Computed values

alpha-AlF<sub>3</sub> (R-3c), substitutional S on the F site (S<sub>F</sub>) by DFT (r2SCAN) (remark: this charge state isn't settled) => r<sub>min</sub>(S–F), charge state q = +1 1.80 Å, off-centre displacement of the S atom at charge +1 0.91 Å, r<sub>min</sub>(S–Al), charge state q = 0 2.22 Å, off-centre displacement of the S atom at charge 0 0.70 Å, r<sub>min</sub>(S–Al), charge state q = -1 2.12 Å, off-centre displacement of the S atom at charge -1 0.70 Å